First-principles data

Within PBEsol, La2MnN2Cl2 [I4/mmm] is found to have an E_form of -1.65 eV/atom.

Within revTPSS, Sn3Ge2Si [Imm2] (remark: doubtful: it includes the strain energy of another functional's geometry) is found to have an E_form of 0.05 eV/atom.

CuAu-ordered Ga0.5Al0.5As [P-4m2] (biaxially strained by +1% in the (001) plane) was studied in SCAN, where its theoretical smallest direct gap equals 1.293 eV.

Within rVV10, MoReSe4 [P-6m2] is found to have an E_form of -0.30 eV/atom.

Within rev-vdW-DF2, Zn3GeO4 [R3m] (biaxially strained by +0.5% in the (0001) plane) is found to have a theoretical E_gap of 0.16 eV.

Ti2NbMoAl12 [P4/mmm] was studied in PET-OMat-S (machine-learned potential), where its bulk modulus K equals 114 GPa.

Within PBE, AlAgCu2 [P2/m] is found to have a N(E) within ~0.2 eV of EF of 0.301 states/eV per atom and an avg. Fermi velocity vF of 9.242 10⁵ m/s.

A freestanding sheet of ordered BaSn0.5Ge0.5S2 was studied in LDA (remark: doubtful), where its electron affinity (EA) equals 2.52 eV.

Rb2CoTe2O6 [C2/m] was studied in PBE+U, where its a equals 10.28 angstrom, its cell parameter along the b axis equals 5.869 angstrom, its lattice constant c equals 7.447 angstrom and its angle β between the conventional lattice vectors a and c equals 116.6 deg.

CoZnO2 [P1] was studied in rigid-ion Morse (force field), where its arithmetic mean of the Voigt and Reuss shear moduli equals 36.08 GPa, its aggregate Young's modulus Y (VRH) equals 99.26 GPa, its highest Gamma-point phonon wavenumber of the calculated cell equals 642.5 cm-1, its ν (Hill average) equals 0.376, its longitudinal sound velocity vl (polycrystalline) equals 5.739 km s⁻¹ and its isotropic aggregate VS equals 2.561 km s⁻¹.

ZnSiN2 (zinc silicon nitride) [P3m1] (biaxially strained by +2.4% in the (0001) plane) was studied in PBE (remark: without LO-TO splitting), where its highest Γ-point phonon frequency equals 960 cm-1.

ZnSnAs2 (zinc tin arsenide) [P-4m2] was studied in WC (remark: doubtful: it includes the strain energy of another functional's geometry), where its energy difference ΔE with respect to the P3m1 phase equals -43.39 meV/atom.

Cs2HfWCl6 [P-3m1] was studied in PBE, where its ρ equals 4.801 g/cm^3, its mean NN distance equals 2.764 angstrom, its a equals 7.929 angstrom, its lattice constant c equals 5.342 angstrom and its mean Hf-site bond distance (CN = 8) equals 2.624 angstrom.

ordered Ta0.5Nb0.5Sb [Imm2] was studied in MACE-MPA-0+D3(BJ) (machine-learned potential), where its arithmetic mean of the Voigt and Reuss shear moduli equals 78.08 GPa, its aggregate Young's modulus Y (VRH) equals 201.9 GPa, its ν (Hill average) equals 0.293, its longitudinal sound velocity vl (polycrystalline) equals 5.088 km s⁻¹, its isotropic aggregate VS equals 2.752 km s⁻¹ and its θD from the mean sound velocity equals 332.3 K.

Within rSCAN, a freestanding sheet of ordered Cd0.5Zn0.5Br2 (constrained to the CdZnCl4 lattice) is found to have an electron affinity (EA) of 3.25 eV.

M-type yttrium tantalate was studied in r2SCAN (remark: doubtful: it includes the strain energy of another functional's geometry), where its energy difference ΔE with respect to the P-4m2 phase equals -237.6 meV/atom.